- Th2Ag, (101) film, about 9 Å thick, with Zn for the outermost Ag: r²SCAN electron work function 3.24 eV